Computed values

zinc-blende BP (F-43m), interstitial C, neutral | HSE06 (remark: from a small supercell, whose images affect the defect strongly) | distance between C and its nearest B neighbour 1.44 Å | bond-stretching force constant k between C and its nearest B neighbor 33.9 eV/Å² | C–P interatomic distance (2 closest P neighbours) 1.70 Å | C–P stretching force constant for the 2 nearest P neighbors 22.4 eV/Å²